Simulation summary

## Hg$_{4}$Se$_{2}$STe (space group Amm2)
HSE12s results
energy of mixing from Hg4S3Te and Hg4Se3Te in the Amm2 structure: 4.949 meV/atom